First-principles data

We ran r2SCAN+rVV10 on a C interstitial in tetragonal BeHg3Se4 (I-42m, #121) and found that its binding energy of one added C atom is -4.34 eV, its volume that one added C atom takes up is 6.5 Å³ and its change of the cell's net moment with one C atom added is 0.00 μB. We ran r²SCAN on a C interstitial in monoclinic Zr2HfC2 (C2/c, #15) and found that its binding energy of one added C atom is 2.45 eV, its volume that one added C atom takes up is 0.1 Å³ and its change of the cell's net moment with one C atom added is 0.00 μB.